First-principles data

crystal	symmetry	case	theory	remark	result
CsYMnBr6	P312	-	HSE06	-	mean atomic volume 40.4 Å^3/atom
tetragonal Cu<sub>2</sub>InBi<sub>2</sub>Se<sub>2</sub>O<sub>4</sub>	I4/mmm	Sn<sub>Bi</sub>, 1 in 8	r²SCAN+rVV10	-	electronic DOS in a window of about ±0.4 eV centered on the Fermi energy 0.237 states/eV per atom
trigonal Rh-Au-Zn compound Rh<sub>2</sub>Au<sub>3</sub>Zn<sub>4</sub>	P-3m1	-	PBEsol	without LO-TO splitting	highest-frequency Γ mode without LO–TO splitting 210 cm-1
orthorhombic La<sub>3</sub>Ga<sub>3</sub>Ge (lanthanum gallium germanide)	Imm2	(0 1 0) facet, 8.8 Å film	PBEsol	-	E<sub>vac</sub> − E<sub>F</sub> 3.42 eV
orthorhombic Hf<sub>2</sub>IrSi<sub>2</sub> (hafnium iridium silicide)	Immm	(1 0 0) facet, 3.8 Å film	PBEsol	-	surface energy per unit area 2.64 J/m²
monoclinic Ga<sub>2</sub>AlAsSe<sub>3</sub>	Cm	(0 1 0) facet, 9.7 Å film	r2SCAN	doubtful: the cell's symmetry or starting geometry may have kept it from a lower structure	EA 4.04 eV
monoclinic Sr<sub>6</sub>N<sub>2</sub>OF<sub>3</sub>	C2/m	(0 1 0) facet, 5.6 Å film	r2SCAN	-	theoretical band gap 0.00 eV
suredaite (PbSnS<sub>3</sub>)	-	(0 1 0) facet, 3.9 Å film	HISS	-	ionization potential 6.98 eV
Fr5HF4	I4/m	(001) surface, 6.1 Å film	r2SCAN	-	EA 0.38 eV
monoclinic Y<sub>3</sub>Pt<sub>4</sub>Ge<sub>4</sub> (yttrium platinum germanide)	C2/m	V<sub>Ge</sub><sup>×</sup> (3-fold site), 33-atom cell, from the pure elements	SevenNet-0 (machine-learned potential)	-	formation enthalpy 1.43 eV
orthorhombic SrSn<sub>2</sub>O<sub>3</sub> (strontium tin oxide)	Cmcm	-	r2SCAN	-	direction-averaged hole mass m<sub>h</sub> (harmonic mean) 0.257 m_e
Ni6AgBi	P4/mmm	-	PET-OMat-S (machine-learned potential)	-	ΔE<sub>f</sub> 0.19 eV/atom
orthorhombic Hf-Rh-Al compound HfRh<sub>6</sub>Al<sub>5</sub>	Cmmm	-	r2SCAN	-	ΔE<sub>f</sub> -1.12 eV/atom
Na2NiPbO4	P2/m	-	r2SCAN	-	ΔE<sub>f</sub> -1.39 eV/atom
rhombohedral Y<sub>5</sub>Sc<sub>3</sub>Sb<sub>8</sub> (yttrium scandium antimonide)	R-3m	Sc<sub>Y</sub><sup>×</sup> (site 2 of 3), 32-atom cell, from the pure elements	r2SCAN	-	formation enthalpy 0.48 eV
tetragonal BeZnTe<sub>2</sub> (beryllium zinc telluride)	I-42d	(1 1 0) facet, 10.3 Å film	TM	-	EA 3.46 eV